Relaxed structures from a DFT study of these cases:
- SnCl4 adsorbed on Ge(100)-(2×1), with one H on each dimer atom
- the reaction Ge-H* + SnCl4 → Ge-Cl* + SnHCl3 on Ge(100)-(2×1), with one H on each dimer atom
- the reaction SnCl4 → SnCl3* + Cl* on Ge(100)-(2×1), with one H on each dimer atom
- the reaction Ge-H* + SnCl4 → Ge-SnCl3* + HCl on Ge(100)-(2×1), with one H on each dimer atom

They can include metastable forms and reference structures, such as a clean host or a free molecule. Learned potentials proposed many of the starting structures, and made any amorphous part.

A slab (Cl4Ge56H24Sn), relaxed in r2SCAN+rVV10 with the first 32 atoms held:
85
Lattice="11.3135 0 0 0 11.3135 0 0 0 30" pbc="T T F"
H 3.677 0.849 6.007
H 9.331 0.846 6
H 4.808 1.98 6.007
H 10.467 1.982 6
H 0.846 3.674 6
H 6.505 3.677 6.007
H 1.982 4.811 6
H 7.637 4.808 6.007
H 3.674 6.503 6
H 9.334 6.505 6.007
H 4.811 7.639 6
H 10.465 7.637 6.007
H 0.849 9.334 6.007
H 6.503 9.331 6
H 1.98 10.465 6.007
H 7.639 10.467 6
Ge 2.828 0 6.937
Ge 8.485 0 6.937
Ge 0 2.828 6.937
Ge 5.657 2.828 6.937
Ge 2.828 5.657 6.937
Ge 8.485 5.657 6.937
Ge 0 8.485 6.937
Ge 5.657 8.485 6.937
Ge 1.414 1.414 8.352
Ge 7.071 1.414 8.352
Ge 4.243 4.243 8.352
Ge 9.899 4.243 8.352
Ge 1.414 7.071 8.352
Ge 7.071 7.071 8.352
Ge 4.243 9.899 8.352
Ge 9.899 9.899 8.352
Ge 11.291 0.021 9.756
Ge 8.506 2.809 9.757
Ge 2.808 2.85 9.759
Ge 0.021 5.635 9.758
Ge 5.636 5.68 9.758
Ge 2.855 8.461 9.755
Ge 8.46 8.507 9.759
Ge 5.678 11.29 9.758
Ge 4.245 1.414 11.085
Ge 7.067 4.242 11.086
Ge 9.894 7.07 11.084
Ge 1.425 9.904 11.076
Ge 9.895 1.412 11.247
Ge 1.418 4.247 11.252
Ge 4.248 7.074 11.255
Ge 7.063 9.893 11.257
Ge 2.834 -0.001 12.447
Ge 5.66 2.823 12.45
Ge 0.015 8.479 12.428
Ge 8.48 5.658 12.455
Ge 8.468 0.005 12.706
Ge 0.001 2.825 12.697
Ge 2.841 5.658 12.712
Ge 5.638 8.499 12.735
Ge 1.493 1.338 13.985
Ge 6.979 1.486 14.016
Ge 4.326 4.154 14.004
Ge 9.811 4.301 13.99
Ge 7.101 6.959 14.024
Ge 1.354 7.166 13.996
Ge 10.003 9.844 13.963
Ge 4.143 9.991 14.034
Ge 9.059 7.909 15.146
Ge 10.828 6.142 15.23
Ge 5.112 0.544 15.286
Ge 3.345 2.302 15.258
Ge 7.968 3.332 15.272
Ge 6.191 5.079 15.295
Ge 2.265 9.035 15.285
Ge 0.522 10.809 15.258
H 5.482 0.2 16.731
H 2.952 2.691 16.692
H 8.361 2.959 16.708
H 5.819 5.435 16.738
H 11.142 5.816 16.697
H 2.592 8.654 16.728
H 0.11 11.217 16.677
Cl 5.415 8.446 17.139
Sn 8.997 8.708 17.64
Cl 8.323 10.93 17.97
H 6.12 7.925 18.109
Cl 11.188 8.659 18.483
Cl 7.85 7.449 19.301

A slab (Cl3Ge56H23Sn), relaxed in r2SCAN+rVV10 with the first 32 atoms held:
83
Lattice="11.3135 0 0 0 11.3135 0 0 0 30" pbc="T T F"
H 3.677 0.849 6.007
H 9.331 0.846 6
H 4.808 1.98 6.007
H 10.467 1.982 6
H 0.846 3.674 6
H 6.505 3.677 6.007
H 1.982 4.811 6
H 7.637 4.808 6.007
H 3.674 6.503 6
H 9.334 6.505 6.007
H 4.811 7.639 6
H 10.465 7.637 6.007
H 0.849 9.334 6.007
H 6.503 9.331 6
H 1.98 10.465 6.007
H 7.639 10.467 6
Ge 2.828 0 6.937
Ge 8.485 0 6.937
Ge 0 2.828 6.937
Ge 5.657 2.828 6.937
Ge 2.828 5.657 6.937
Ge 8.485 5.657 6.937
Ge 0 8.485 6.937
Ge 5.657 8.485 6.937
Ge 1.414 1.414 8.352
Ge 7.071 1.414 8.352
Ge 4.243 4.243 8.352
Ge 9.899 4.243 8.352
Ge 1.414 7.071 8.352
Ge 7.071 7.071 8.352
Ge 4.243 9.899 8.352
Ge 9.899 9.899 8.352
Ge 11.291 0.022 9.76
Ge 2.808 2.848 9.761
Ge 8.508 2.805 9.753
Ge 0.024 5.633 9.757
Ge 5.634 5.68 9.759
Ge 2.85 8.464 9.754
Ge 8.462 8.509 9.759
Ge 5.677 11.293 9.758
Ge 4.243 1.412 11.09
Ge 7.066 4.232 11.077
Ge 9.9 7.07 11.081
Ge 1.423 9.903 11.082
Ge 9.895 1.416 11.253
Ge 1.414 4.243 11.255
Ge 4.238 7.076 11.252
Ge 7.068 9.902 11.254
Ge 8.488 5.643 12.431
Ge 0.01 8.483 12.437
Ge 5.661 2.823 12.452
Ge 2.835 11.307 12.456
Ge 8.468 0.015 12.716
Ge -0.001 2.825 12.712
Ge 2.83 5.658 12.713
Ge 5.642 8.5 12.713
Ge 1.496 1.332 13.999
Ge 6.978 1.497 14.031
Ge 4.325 4.162 13.996
Ge 9.804 4.309 14.003
Ge 7.118 6.961 13.966
Ge 1.344 7.164 14.006
Ge 10.004 9.852 13.975
Ge 4.163 9.99 14.035
Ge 9.042 7.922 15.135
Ge 5.107 0.552 15.292
Ge 3.347 2.312 15.257
Ge 7.949 3.357 15.283
Ge 6.183 5.117 15.271
Ge 10.809 6.156 15.258
Ge 2.3 9.018 15.285
Ge 0.541 10.786 15.274
H 5.454 0.214 16.742
H 2.961 2.702 16.692
H 8.34 3.01 16.726
H 5.803 5.513 16.703
H 11.122 5.841 16.728
H 2.653 8.628 16.727
H 0.144 11.164 16.706
Sn 8.113 8.814 17.409
Cl 5.768 8.564 17.468
Cl 8.396 11.153 17.51
Cl 8.852 8.005 19.465
